Relaxed structures from a DFT study of an adlayer of RhCp on Rh(100)

They can include metastable forms and reference structures, such as a clean host or a free molecule. Learned potentials proposed many of the starting structures, and made any amorphous part.

A slab (C5H5Rh126), relaxed in rev-vdW-DF2 with the first 75 atoms held:
136
Lattice="13.4753 0 0 0 13.4753 0 0 0 27.5" pbc="T T F"
Rh 0 0 6
Rh 2.695 0 6
Rh 5.39 0 6
Rh 8.085 0 6
Rh 10.78 0 6
Rh 0 2.695 6
Rh 2.695 2.695 6
Rh 5.39 2.695 6
Rh 8.085 2.695 6
Rh 10.78 2.695 6
Rh 0 5.39 6
Rh 2.695 5.39 6
Rh 5.39 5.39 6
Rh 8.085 5.39 6
Rh 10.78 5.39 6
Rh 0 8.085 6
Rh 2.695 8.085 6
Rh 5.39 8.085 6
Rh 8.085 8.085 6
Rh 10.78 8.085 6
Rh 0 10.78 6
Rh 2.695 10.78 6
Rh 5.39 10.78 6
Rh 8.085 10.78 6
Rh 10.78 10.78 6
Rh 1.348 1.348 7.906
Rh 4.043 1.348 7.906
Rh 6.738 1.348 7.906
Rh 9.433 1.348 7.906
Rh 12.128 1.348 7.906
Rh 1.348 4.043 7.906
Rh 4.043 4.043 7.906
Rh 6.738 4.043 7.906
Rh 9.433 4.043 7.906
Rh 12.128 4.043 7.906
Rh 1.348 6.738 7.906
Rh 4.043 6.738 7.906
Rh 6.738 6.738 7.906
Rh 9.433 6.738 7.906
Rh 12.128 6.738 7.906
Rh 1.348 9.433 7.906
Rh 4.043 9.433 7.906
Rh 6.738 9.433 7.906
Rh 9.433 9.433 7.906
Rh 12.128 9.433 7.906
Rh 1.348 12.128 7.906
Rh 4.043 12.128 7.906
Rh 6.738 12.128 7.906
Rh 9.433 12.128 7.906
Rh 12.128 12.128 7.906
Rh 0 0 9.811
Rh 2.695 0 9.811
Rh 5.39 0 9.811
Rh 8.085 0 9.811
Rh 10.78 0 9.811
Rh 0 2.695 9.811
Rh 2.695 2.695 9.811
Rh 5.39 2.695 9.811
Rh 8.085 2.695 9.811
Rh 10.78 2.695 9.811
Rh 0 5.39 9.811
Rh 2.695 5.39 9.811
Rh 5.39 5.39 9.811
Rh 8.085 5.39 9.811
Rh 10.78 5.39 9.811
Rh 0 8.085 9.811
Rh 2.695 8.085 9.811
Rh 5.39 8.085 9.811
Rh 8.085 8.085 9.811
Rh 10.78 8.085 9.811
Rh 0 10.78 9.811
Rh 2.695 10.78 9.811
Rh 5.39 10.78 9.811
Rh 8.085 10.78 9.811
Rh 10.78 10.78 9.811
Rh 1.348 1.347 11.731
Rh 4.043 1.348 11.736
Rh 6.738 1.346 11.731
Rh 9.433 1.347 11.732
Rh 12.128 1.347 11.732
Rh 1.341 4.036 11.716
Rh 4.043 4.049 11.738
Rh 6.744 4.036 11.716
Rh 9.434 4.043 11.732
Rh 12.127 4.043 11.732
Rh 1.354 6.738 11.738
Rh 4.043 6.737 11.743
Rh 6.731 6.738 11.738
Rh 9.432 6.738 11.736
Rh 12.128 6.738 11.736
Rh 1.341 9.439 11.716
Rh 4.043 9.425 11.739
Rh 6.744 9.439 11.716
Rh 9.434 9.433 11.731
Rh 12.127 9.433 11.731
Rh 1.348 12.129 11.732
Rh 4.043 12.127 11.737
Rh 6.738 12.129 11.732
Rh 9.433 12.128 11.732
Rh 12.128 12.128 11.733
Rh 0.002 0 13.558
Rh 2.695 0 13.56
Rh 5.391 0 13.56
Rh 8.083 0 13.558
Rh 10.78 0 13.558
Rh 0.002 2.697 13.559
Rh 2.689 2.702 13.553
Rh 5.396 2.702 13.553
Rh 8.083 2.697 13.559
Rh 10.78 2.697 13.558
Rh 0.007 5.384 13.553
Rh 2.683 5.377 13.596
Rh 5.402 5.377 13.596
Rh 8.078 5.384 13.553
Rh 10.78 5.39 13.56
Rh 0.007 8.092 13.553
Rh 2.683 8.096 13.598
Rh 5.402 8.096 13.598
Rh 8.078 8.092 13.553
Rh 10.78 8.086 13.56
Rh 0.002 10.778 13.559
Rh 2.689 10.773 13.553
Rh 5.397 10.773 13.553
Rh 8.084 10.778 13.559
Rh 10.78 10.778 13.558
Rh 4.045 6.742 15.327
H 5.261 4.759 17.16
H 2.56 4.945 17.161
C 4.685 5.681 17.18
C 3.257 5.779 17.182
C 5.222 7.01 17.18
C 2.907 7.168 17.182
H 6.277 7.272 17.168
H 1.898 7.572 17.17
C 4.122 7.932 17.182
H 4.196 9.016 17.175

A slab (C5H5Rh126), relaxed in rev-vdW-DF2 with the first 75 atoms held:
136
Lattice="13.4753 0 0 0 13.4753 0 0 0 27.5" pbc="T T F"
Rh 0 0 6
Rh 2.695 0 6
Rh 5.39 0 6
Rh 8.085 0 6
Rh 10.78 0 6
Rh 0 2.695 6
Rh 2.695 2.695 6
Rh 5.39 2.695 6
Rh 8.085 2.695 6
Rh 10.78 2.695 6
Rh 0 5.39 6
Rh 2.695 5.39 6
Rh 5.39 5.39 6
Rh 8.085 5.39 6
Rh 10.78 5.39 6
Rh 0 8.085 6
Rh 2.695 8.085 6
Rh 5.39 8.085 6
Rh 8.085 8.085 6
Rh 10.78 8.085 6
Rh 0 10.78 6
Rh 2.695 10.78 6
Rh 5.39 10.78 6
Rh 8.085 10.78 6
Rh 10.78 10.78 6
Rh 1.348 1.348 7.906
Rh 4.043 1.348 7.906
Rh 6.738 1.348 7.906
Rh 9.433 1.348 7.906
Rh 12.128 1.348 7.906
Rh 1.348 4.043 7.906
Rh 4.043 4.043 7.906
Rh 6.738 4.043 7.906
Rh 9.433 4.043 7.906
Rh 12.128 4.043 7.906
Rh 1.348 6.738 7.906
Rh 4.043 6.738 7.906
Rh 6.738 6.738 7.906
Rh 9.433 6.738 7.906
Rh 12.128 6.738 7.906
Rh 1.348 9.433 7.906
Rh 4.043 9.433 7.906
Rh 6.738 9.433 7.906
Rh 9.433 9.433 7.906
Rh 12.128 9.433 7.906
Rh 1.348 12.128 7.906
Rh 4.043 12.128 7.906
Rh 6.738 12.128 7.906
Rh 9.433 12.128 7.906
Rh 12.128 12.128 7.906
Rh 0 0 9.811
Rh 2.695 0 9.811
Rh 5.39 0 9.811
Rh 8.085 0 9.811
Rh 10.78 0 9.811
Rh 0 2.695 9.811
Rh 2.695 2.695 9.811
Rh 5.39 2.695 9.811
Rh 8.085 2.695 9.811
Rh 10.78 2.695 9.811
Rh 0 5.39 9.811
Rh 2.695 5.39 9.811
Rh 5.39 5.39 9.811
Rh 8.085 5.39 9.811
Rh 10.78 5.39 9.811
Rh 0 8.085 9.811
Rh 2.695 8.085 9.811
Rh 5.39 8.085 9.811
Rh 8.085 8.085 9.811
Rh 10.78 8.085 9.811
Rh 0 10.78 9.811
Rh 2.695 10.78 9.811
Rh 5.39 10.78 9.811
Rh 8.085 10.78 9.811
Rh 10.78 10.78 9.811
Rh 4.042 1.347 11.732
Rh 12.13 1.341 11.733
Rh 1.353 1.353 11.719
Rh 6.733 1.35 11.724
Rh 9.429 1.354 11.719
Rh 1.347 4.042 11.732
Rh 4.042 4.042 11.732
Rh 6.736 4.043 11.728
Rh 9.433 4.046 11.724
Rh 12.131 4.043 11.731
Rh 1.35 6.733 11.724
Rh 4.043 6.736 11.728
Rh 6.736 6.736 11.722
Rh 9.436 6.743 11.731
Rh 12.125 6.741 11.732
Rh 1.354 9.43 11.719
Rh 4.046 9.433 11.724
Rh 6.743 9.436 11.731
Rh 12.131 9.435 11.748
Rh 1.341 12.13 11.732
Rh 4.043 12.131 11.731
Rh 6.741 12.125 11.732
Rh 9.435 12.131 11.748
Rh 9.441 9.441 11.751
Rh 12.112 12.112 11.755
Rh 8.08 0.027 13.545
Rh 0.027 8.08 13.545
Rh 8.064 8.064 13.544
Rh 0.002 0.002 13.609
Rh 2.685 0.003 13.552
Rh 5.391 0.001 13.559
Rh 10.749 0.052 13.58
Rh 0.003 2.685 13.552
Rh 2.693 2.693 13.557
Rh 5.391 2.693 13.556
Rh 8.085 2.701 13.555
Rh 10.774 2.701 13.551
Rh 0.001 5.391 13.559
Rh 2.693 5.391 13.556
Rh 5.391 5.391 13.556
Rh 8.087 5.388 13.554
Rh 10.781 5.376 13.554
Rh 10.789 8.034 13.591
Rh 2.701 8.085 13.555
Rh 5.388 8.087 13.554
Rh 0.052 10.749 13.58
Rh 2.701 10.774 13.551
Rh 5.376 10.781 13.554
Rh 8.034 10.789 13.591
Rh 10.738 10.738 13.699
Rh 12.158 12.157 15.301
C 10.713 9.676 15.606
C 9.681 10.709 15.608
H 10.457 8.596 15.666
H 8.6 10.453 15.668
C 11.833 10.206 16.414
C 10.212 11.827 16.418
H 12.708 9.615 16.677
H 9.621 12.701 16.685
C 11.395 11.387 17.099
H 11.85 11.84 17.981

A slab (C5H5Rh126), relaxed in rev-vdW-DF2 with the first 75 atoms held:
136
Lattice="13.4753 0 0 0 13.4753 0 0 0 27.5" pbc="T T F"
Rh 0 0 6
Rh 2.695 0 6
Rh 5.39 0 6
Rh 8.085 0 6
Rh 10.78 0 6
Rh 0 2.695 6
Rh 2.695 2.695 6
Rh 5.39 2.695 6
Rh 8.085 2.695 6
Rh 10.78 2.695 6
Rh 0 5.39 6
Rh 2.695 5.39 6
Rh 5.39 5.39 6
Rh 8.085 5.39 6
Rh 10.78 5.39 6
Rh 0 8.085 6
Rh 2.695 8.085 6
Rh 5.39 8.085 6
Rh 8.085 8.085 6
Rh 10.78 8.085 6
Rh 0 10.78 6
Rh 2.695 10.78 6
Rh 5.39 10.78 6
Rh 8.085 10.78 6
Rh 10.78 10.78 6
Rh 1.348 1.348 7.906
Rh 4.043 1.348 7.906
Rh 6.738 1.348 7.906
Rh 9.433 1.348 7.906
Rh 12.128 1.348 7.906
Rh 1.348 4.043 7.906
Rh 4.043 4.043 7.906
Rh 6.738 4.043 7.906
Rh 9.433 4.043 7.906
Rh 12.128 4.043 7.906
Rh 1.348 6.738 7.906
Rh 4.043 6.738 7.906
Rh 6.738 6.738 7.906
Rh 9.433 6.738 7.906
Rh 12.128 6.738 7.906
Rh 1.348 9.433 7.906
Rh 4.043 9.433 7.906
Rh 6.738 9.433 7.906
Rh 9.433 9.433 7.906
Rh 12.128 9.433 7.906
Rh 1.348 12.128 7.906
Rh 4.043 12.128 7.906
Rh 6.738 12.128 7.906
Rh 9.433 12.128 7.906
Rh 12.128 12.128 7.906
Rh 0 0 9.811
Rh 2.695 0 9.811
Rh 5.39 0 9.811
Rh 8.085 0 9.811
Rh 10.78 0 9.811
Rh 0 2.695 9.811
Rh 2.695 2.695 9.811
Rh 5.39 2.695 9.811
Rh 8.085 2.695 9.811
Rh 10.78 2.695 9.811
Rh 0 5.39 9.811
Rh 2.695 5.39 9.811
Rh 5.39 5.39 9.811
Rh 8.085 5.39 9.811
Rh 10.78 5.39 9.811
Rh 0 8.085 9.811
Rh 2.695 8.085 9.811
Rh 5.39 8.085 9.811
Rh 8.085 8.085 9.811
Rh 10.78 8.085 9.811
Rh 0 10.78 9.811
Rh 2.695 10.78 9.811
Rh 5.39 10.78 9.811
Rh 8.085 10.78 9.811
Rh 10.78 10.78 9.811
Rh 1.343 1.351 11.733
Rh 4.043 1.36 11.729
Rh 6.742 1.351 11.733
Rh 9.433 1.35 11.726
Rh 12.128 1.35 11.726
Rh 1.344 4.046 11.724
Rh 4.043 4.048 11.723
Rh 6.741 4.046 11.724
Rh 9.434 4.044 11.729
Rh 12.126 4.044 11.73
Rh 1.343 6.743 11.721
Rh 4.043 6.736 11.718
Rh 6.742 6.743 11.721
Rh 9.438 6.737 11.726
Rh 12.123 6.737 11.726
Rh 1.349 9.447 11.745
Rh 6.736 9.447 11.745
Rh 9.435 9.433 11.729
Rh 12.125 9.433 11.729
Rh 4.043 12.11 11.737
Rh 9.431 12.129 11.724
Rh 12.13 12.129 11.724
Rh 4.043 9.442 11.766
Rh 1.358 12.114 11.759
Rh 6.727 12.114 11.759
Rh 2.693 2.723 13.548
Rh 5.392 2.723 13.548
Rh 2.688 5.398 13.549
Rh 5.397 5.398 13.549
Rh 2.707 0.015 13.571
Rh 5.378 0.015 13.571
Rh 8.104 0.007 13.553
Rh 10.78 0 13.555
Rh 13.457 0.007 13.553
Rh 0.002 2.697 13.554
Rh 8.083 2.697 13.554
Rh 10.78 2.694 13.555
Rh 0 5.39 13.556
Rh 8.086 5.39 13.556
Rh 10.78 5.392 13.556
Rh 2.63 8.045 13.56
Rh 5.455 8.045 13.56
Rh 8.094 8.079 13.551
Rh 10.78 8.087 13.558
Rh 13.467 8.079 13.551
Rh 8.11 10.786 13.558
Rh 10.78 10.783 13.56
Rh 13.45 10.786 13.558
Rh 2.647 10.821 13.74
Rh 5.439 10.821 13.739
Rh 4.043 9.137 15.271
C 3.301 13.175 15.57
C 4.784 13.175 15.57
C 2.856 11.784 15.761
C 5.229 11.785 15.761
H 2.759 0.52 16.06
H 5.326 0.52 16.059
C 4.043 10.979 16.105
H 1.888 11.583 16.225
H 6.198 11.584 16.225
H 4.043 10.374 17.056

A slab (C10H10Rh127), relaxed in rev-vdW-DF2 with the first 75 atoms held:
147
Lattice="13.4753 0 0 0 13.4753 0 0 0 27.5" pbc="T T F"
Rh 0 0 6
Rh 2.695 0 6
Rh 5.39 0 6
Rh 8.085 0 6
Rh 10.78 0 6
Rh 0 2.695 6
Rh 2.695 2.695 6
Rh 5.39 2.695 6
Rh 8.085 2.695 6
Rh 10.78 2.695 6
Rh 0 5.39 6
Rh 2.695 5.39 6
Rh 5.39 5.39 6
Rh 8.085 5.39 6
Rh 10.78 5.39 6
Rh 0 8.085 6
Rh 2.695 8.085 6
Rh 5.39 8.085 6
Rh 8.085 8.085 6
Rh 10.78 8.085 6
Rh 0 10.78 6
Rh 2.695 10.78 6
Rh 5.39 10.78 6
Rh 8.085 10.78 6
Rh 10.78 10.78 6
Rh 1.348 1.348 7.906
Rh 4.043 1.348 7.906
Rh 6.738 1.348 7.906
Rh 9.433 1.348 7.906
Rh 12.128 1.348 7.906
Rh 1.348 4.043 7.906
Rh 4.043 4.043 7.906
Rh 6.738 4.043 7.906
Rh 9.433 4.043 7.906
Rh 12.128 4.043 7.906
Rh 1.348 6.738 7.906
Rh 4.043 6.738 7.906
Rh 6.738 6.738 7.906
Rh 9.433 6.738 7.906
Rh 12.128 6.738 7.906
Rh 1.348 9.433 7.906
Rh 4.043 9.433 7.906
Rh 6.738 9.433 7.906
Rh 9.433 9.433 7.906
Rh 12.128 9.433 7.906
Rh 1.348 12.128 7.906
Rh 4.043 12.128 7.906
Rh 6.738 12.128 7.906
Rh 9.433 12.128 7.906
Rh 12.128 12.128 7.906
Rh 0 0 9.811
Rh 2.695 0 9.811
Rh 5.39 0 9.811
Rh 8.085 0 9.811
Rh 10.78 0 9.811
Rh 0 2.695 9.811
Rh 2.695 2.695 9.811
Rh 5.39 2.695 9.811
Rh 8.085 2.695 9.811
Rh 10.78 2.695 9.811
Rh 0 5.39 9.811
Rh 2.695 5.39 9.811
Rh 5.39 5.39 9.811
Rh 8.085 5.39 9.811
Rh 10.78 5.39 9.811
Rh 0 8.085 9.811
Rh 2.695 8.085 9.811
Rh 5.39 8.085 9.811
Rh 8.085 8.085 9.811
Rh 10.78 8.085 9.811
Rh 0 10.78 9.811
Rh 2.695 10.78 9.811
Rh 5.39 10.78 9.811
Rh 8.085 10.78 9.811
Rh 10.78 10.78 9.811
Rh 1.349 1.347 11.724
Rh 4.045 1.348 11.727
Rh 12.133 1.349 11.727
Rh 6.743 1.353 11.749
Rh 9.44 1.355 11.749
Rh 1.347 4.045 11.729
Rh 4.043 4.038 11.731
Rh 6.731 4.04 11.724
Rh 12.123 4.04 11.721
Rh 1.348 6.737 11.734
Rh 4.039 6.739 11.727
Rh 6.746 6.735 11.732
Rh 9.434 6.728 11.739
Rh 12.127 6.739 11.723
Rh 1.347 9.432 11.732
Rh 4.042 9.431 11.728
Rh 6.739 9.434 11.722
Rh 9.435 9.43 11.732
Rh 12.129 9.431 11.727
Rh 1.347 12.125 11.727
Rh 4.041 12.124 11.722
Rh 6.74 12.135 11.729
Rh 9.426 12.141 11.734
Rh 12.13 12.127 11.722
Rh 9.416 4.038 11.761
Rh 5.388 5.404 13.544
Rh 13.465 5.388 13.549
Rh 8.082 10.772 13.546
Rh 10.785 10.781 13.548
Rh 5.366 13.451 13.539
Rh 10.81 13.472 13.544
Rh 0.005 -0.001 13.555
Rh 2.691 0 13.553
Rh 0.008 2.692 13.553
Rh 2.681 2.695 13.553
Rh 5.337 2.706 13.584
Rh 10.831 2.694 13.581
Rh 2.695 5.389 13.559
Rh 8.033 5.44 13.632
Rh 0 8.088 13.553
Rh 2.697 8.083 13.557
Rh 5.391 8.095 13.553
Rh 8.069 8.11 13.576
Rh 10.8 8.09 13.564
Rh 2.696 10.78 13.555
Rh 5.393 10.776 13.556
Rh 13.471 10.781 13.557
Rh 8.098 13.419 13.621
Rh 8.029 2.689 13.675
Rh 10.81 5.382 13.658
Rh 9.444 4.028 15.368
Rh 9.456 6.749 15.423
H 7.774 0.345 15.544
C 8.068 1.437 15.458
C 7.031 2.466 15.589
H 5.956 2.196 15.652
C 9.212 1.908 16.274
H 10.667 9.317 16.326
H 10.104 1.308 16.448
C 7.577 3.499 16.493
H 7.977 9.079 16.545
C 10.133 8.449 16.71
C 8.707 8.325 16.827
H 6.972 4.318 16.879
C 8.785 3.003 17.09
H 11.793 7.022 17.22
C 10.728 7.239 17.187
C 8.42 7.037 17.377
C 9.671 6.367 17.606
H 7.428 6.649 17.593
H 9.248 3.333 18.02
H 9.806 5.399 18.078

A slab (C10H10Rh127), relaxed in rev-vdW-DF2 with the first 75 atoms held:
147
Lattice="13.4753 0 0 0 13.4753 0 0 0 27.5" pbc="T T F"
Rh 0 0 6
Rh 2.695 0 6
Rh 5.39 0 6
Rh 8.085 0 6
Rh 10.78 0 6
Rh 0 2.695 6
Rh 2.695 2.695 6
Rh 5.39 2.695 6
Rh 8.085 2.695 6
Rh 10.78 2.695 6
Rh 0 5.39 6
Rh 2.695 5.39 6
Rh 5.39 5.39 6
Rh 8.085 5.39 6
Rh 10.78 5.39 6
Rh 0 8.085 6
Rh 2.695 8.085 6
Rh 5.39 8.085 6
Rh 8.085 8.085 6
Rh 10.78 8.085 6
Rh 0 10.78 6
Rh 2.695 10.78 6
Rh 5.39 10.78 6
Rh 8.085 10.78 6
Rh 10.78 10.78 6
Rh 1.348 1.348 7.906
Rh 4.043 1.348 7.906
Rh 6.738 1.348 7.906
Rh 9.433 1.348 7.906
Rh 12.128 1.348 7.906
Rh 1.348 4.043 7.906
Rh 4.043 4.043 7.906
Rh 6.738 4.043 7.906
Rh 9.433 4.043 7.906
Rh 12.128 4.043 7.906
Rh 1.348 6.738 7.906
Rh 4.043 6.738 7.906
Rh 6.738 6.738 7.906
Rh 9.433 6.738 7.906
Rh 12.128 6.738 7.906
Rh 1.348 9.433 7.906
Rh 4.043 9.433 7.906
Rh 6.738 9.433 7.906
Rh 9.433 9.433 7.906
Rh 12.128 9.433 7.906
Rh 1.348 12.128 7.906
Rh 4.043 12.128 7.906
Rh 6.738 12.128 7.906
Rh 9.433 12.128 7.906
Rh 12.128 12.128 7.906
Rh 0 0 9.811
Rh 2.695 0 9.811
Rh 5.39 0 9.811
Rh 8.085 0 9.811
Rh 10.78 0 9.811
Rh 0 2.695 9.811
Rh 2.695 2.695 9.811
Rh 5.39 2.695 9.811
Rh 8.085 2.695 9.811
Rh 10.78 2.695 9.811
Rh 0 5.39 9.811
Rh 2.695 5.39 9.811
Rh 5.39 5.39 9.811
Rh 8.085 5.39 9.811
Rh 10.78 5.39 9.811
Rh 0 8.085 9.811
Rh 2.695 8.085 9.811
Rh 5.39 8.085 9.811
Rh 8.085 8.085 9.811
Rh 10.78 8.085 9.811
Rh 0 10.78 9.811
Rh 2.695 10.78 9.811
Rh 5.39 10.78 9.811
Rh 8.085 10.78 9.811
Rh 10.78 10.78 9.811
Rh 1.341 1.341 11.716
Rh 6.743 1.335 11.724
Rh 12.128 1.348 11.732
Rh 4.037 1.361 11.724
Rh 9.44 1.355 11.716
Rh 1.354 4.042 11.738
Rh 4.044 4.043 11.743
Rh 6.732 4.042 11.742
Rh 9.433 4.043 11.736
Rh 12.128 4.043 11.737
Rh 1.34 6.745 11.716
Rh 4.042 6.731 11.738
Rh 6.744 6.744 11.721
Rh 9.434 6.737 11.731
Rh 12.127 6.737 11.732
Rh 1.347 9.434 11.731
Rh 4.037 9.427 11.721
Rh 6.738 9.44 11.737
Rh 9.44 9.426 11.716
Rh 12.129 9.433 11.732
Rh 1.347 12.127 11.736
Rh 4.049 12.129 11.742
Rh 6.737 12.127 11.743
Rh 9.427 12.128 11.738
Rh 12.128 12.128 11.737
Rh 2.695 0.013 13.549
Rh 8.085 2.682 13.549
Rh 5.39 8.085 13.549
Rh 0.002 0.002 13.561
Rh 5.385 0.018 13.594
Rh 8.095 0.013 13.597
Rh 10.773 0.008 13.553
Rh 0.008 2.687 13.553
Rh 2.686 2.682 13.598
Rh 5.395 2.678 13.595
Rh 10.779 2.693 13.56
Rh 0.007 5.397 13.552
Rh 2.684 5.402 13.592
Rh 5.404 5.403 13.596
Rh 8.079 5.397 13.554
Rh 10.778 5.391 13.56
Rh 0.002 8.085 13.558
Rh 2.691 8.08 13.553
Rh 8.09 8.09 13.553
Rh 10.779 8.085 13.558
Rh 0.003 10.779 13.56
Rh 2.702 10.774 13.555
Rh 5.377 10.768 13.597
Rh 8.095 10.768 13.593
Rh 10.773 10.774 13.553
Rh 4.034 4.057 15.327
Rh 6.75 12.122 15.327
H 1.756 4.442 17.137
H 3.673 6.362 17.11
H 7.397 9.883 17.126
H 9.052 12.034 17.145
H 4.913 0.017 17.203
H 7.524 0.79 17.191
H 2.985 2.032 17.203
H 5.667 2.462 17.218
C 3.481 2.998 17.204
C 4.895 3.226 17.214
C 2.829 4.274 17.165
C 5.12 4.639 17.181
H 6.089 5.13 17.16
C 3.843 5.289 17.151
H 4.843 10.793 17.162
C 7.09 10.925 17.161
C 5.741 11.405 17.185
C 7.965 12.062 17.168
C 5.779 12.836 17.206
C 7.153 13.244 17.196

A slab (C10H10Rh127), relaxed in rev-vdW-DF2 with the first 75 atoms held:
147
Lattice="13.4753 0 0 0 13.4753 0 0 0 27.5" pbc="T T F"
Rh 0 0 6
Rh 2.695 0 6
Rh 5.39 0 6
Rh 8.085 0 6
Rh 10.78 0 6
Rh 0 2.695 6
Rh 2.695 2.695 6
Rh 5.39 2.695 6
Rh 8.085 2.695 6
Rh 10.78 2.695 6
Rh 0 5.39 6
Rh 2.695 5.39 6
Rh 5.39 5.39 6
Rh 8.085 5.39 6
Rh 10.78 5.39 6
Rh 0 8.085 6
Rh 2.695 8.085 6
Rh 5.39 8.085 6
Rh 8.085 8.085 6
Rh 10.78 8.085 6
Rh 0 10.78 6
Rh 2.695 10.78 6
Rh 5.39 10.78 6
Rh 8.085 10.78 6
Rh 10.78 10.78 6
Rh 1.348 1.348 7.906
Rh 4.043 1.348 7.906
Rh 6.738 1.348 7.906
Rh 9.433 1.348 7.906
Rh 12.128 1.348 7.906
Rh 1.348 4.043 7.906
Rh 4.043 4.043 7.906
Rh 6.738 4.043 7.906
Rh 9.433 4.043 7.906
Rh 12.128 4.043 7.906
Rh 1.348 6.738 7.906
Rh 4.043 6.738 7.906
Rh 6.738 6.738 7.906
Rh 9.433 6.738 7.906
Rh 12.128 6.738 7.906
Rh 1.348 9.433 7.906
Rh 4.043 9.433 7.906
Rh 6.738 9.433 7.906
Rh 9.433 9.433 7.906
Rh 12.128 9.433 7.906
Rh 1.348 12.128 7.906
Rh 4.043 12.128 7.906
Rh 6.738 12.128 7.906
Rh 9.433 12.128 7.906
Rh 12.128 12.128 7.906
Rh 0 0 9.811
Rh 2.695 0 9.811
Rh 5.39 0 9.811
Rh 8.085 0 9.811
Rh 10.78 0 9.811
Rh 0 2.695 9.811
Rh 2.695 2.695 9.811
Rh 5.39 2.695 9.811
Rh 8.085 2.695 9.811
Rh 10.78 2.695 9.811
Rh 0 5.39 9.811
Rh 2.695 5.39 9.811
Rh 5.39 5.39 9.811
Rh 8.085 5.39 9.811
Rh 10.78 5.39 9.811
Rh 0 8.085 9.811
Rh 2.695 8.085 9.811
Rh 5.39 8.085 9.811
Rh 8.085 8.085 9.811
Rh 10.78 8.085 9.811
Rh 0 10.78 9.811
Rh 2.695 10.78 9.811
Rh 5.39 10.78 9.811
Rh 8.085 10.78 9.811
Rh 10.78 10.78 9.811
Rh 1.347 1.349 11.723
Rh 4.043 1.347 11.734
Rh 6.734 1.349 11.727
Rh 9.441 1.344 11.732
Rh 12.13 1.338 11.74
Rh 1.348 4.041 11.727
Rh 4.042 4.042 11.732
Rh 6.738 4.041 11.728
Rh 9.434 4.044 11.722
Rh 12.131 4.04 11.732
Rh 1.35 6.736 11.722
Rh 4.042 6.735 11.727
Rh 6.736 6.734 11.722
Rh 9.435 6.745 11.729
Rh 12.121 6.751 11.733
Rh 1.352 9.434 11.726
Rh 4.044 9.432 11.724
Rh 6.739 9.432 11.727
Rh 1.342 12.125 11.72
Rh 4.042 12.131 11.729
Rh 6.737 12.124 11.73
Rh 9.427 12.124 11.724
Rh 9.438 9.438 11.75
Rh 12.134 9.441 11.75
Rh 12.11 12.123 11.762
Rh 8.083 0.013 13.545
Rh 0.005 5.391 13.548
Rh 10.777 5.382 13.545
Rh 0.03 8.081 13.543
Rh 8.062 8.062 13.54
Rh 2.685 13.473 13.549
Rh 10.729 0.048 13.634
Rh 0.02 2.699 13.566
Rh 2.695 2.698 13.553
Rh 5.392 2.693 13.557
Rh 8.086 2.704 13.552
Rh 10.764 2.72 13.575
Rh 2.691 5.391 13.557
Rh 5.391 5.39 13.555
Rh 8.088 5.386 13.556
Rh 10.793 8.028 13.621
Rh 2.7 8.084 13.555
Rh 5.386 8.085 13.553
Rh 0.052 10.78 13.581
Rh 2.704 10.777 13.553
Rh 5.375 10.78 13.552
Rh 8.031 10.791 13.577
Rh 5.391 13.474 13.559
Rh 10.718 10.774 13.684
Rh 0.031 13.469 13.658
Rh 12.146 1.356 15.424
Rh 12.15 12.113 15.367
H 10.492 8.419 15.546
C 10.787 9.512 15.461
C 9.755 10.541 15.618
H 8.68 10.282 15.676
C 11.945 9.976 16.259
H 0.022 3.841 16.359
H 12.841 9.375 16.41
H 10.79 3.795 16.462
C 10.315 11.566 16.522
C 12.888 3.017 16.725
C 11.453 2.994 16.781
H 9.716 12.379 16.93
C 11.536 11.064 17.091
C 13.374 1.775 17.238
H 0.942 1.482 17.32
C 11.051 1.737 17.33
H 10.025 1.421 17.503
C 12.239 0.984 17.618
H 12.021 11.385 18.013
H 12.282 0.017 18.106
